Calculated properties

the NiCl₂* → NiCl* + Cl* step on Ni-terminated δ-Ni₂Si(100), indexed with b < a < c, at an Si precoverage of 13.4 nm⁻² (surface cell area 1.05 nm²) was studied in rev-vdW-DF2 (remark: the saddle is mainly another motion than the bond's breaking), where its Ni-Cl separation at the saddle point for the dissociating bond equals 2.23 Å, its modulus of the imaginary harmonic frequency of the transition structure on a rigid slab equals 48 1/cm, its q_Bader(ads) at the TS equals -1.42 e and its E_ZPE(TS) − E_ZPE(IS) equals 0.00 eV.